Calculated properties

GeBiSbTe4 (space group I-4m2) | PBEsol | formation energy from the elements 0.0 eV/atom